Computed values

Cd2Zn4SeS5 (P1) (+1% uniaxial strain along [001]) was studied in r²SCAN, where its static dielectric constant equals 9.1.
orthorhombic lithium silver selenide LiAgSe (#31) was studied in r²SCAN (remark: doubtful), where its static dielectric constant equals 11.9.
triclinic AlTlZnSe3Te (#1) was studied in r²SCAN (remark: doubtful), where its static dielectric constant equals 13.3.
cubic barium aluminum niobate (#225) was studied in r²SCAN (remark: doubtful: two programs disagree under PBEsol), where its static dielectric constant equals 27.9.
Within GGA-PBEsol, rhombohedral radium tin fluoride RaSnF6 (#148) is found to have a static dielectric constant of 9.3.
triclinic Zn4SeS3Br4 (#1) was studied in r2SCAN+D3(BJ), where its static dielectric constant equals 7.7.
Within GGA-PBEsol, RbB3S5 (P1) is found to have a static dielectric constant of 6.2.
monoclinic LuYF2Cl4 (#5) was studied in r²SCAN, where its static dielectric constant equals 10.5.
LuCoH6 (R-3m) was studied in GGA-PBEsol, where its static dielectric constant equals 44.9.
trigonal scandium indium tungsten oxide ScInW2O8 (#164) (external pressure of 4 GPa) was studied in GGA-PBEsol, where its static dielectric constant equals 12.2.
tetragonal Al2AsSb (#115) was studied in GGA-PBEsol (remark: doubtful), where its static dielectric constant equals 13.0.
Within r²SCAN, monoclinic potassium sodium tin oxide K2Na2SnO4 (#12) is found to have a static dielectric constant of 8.2.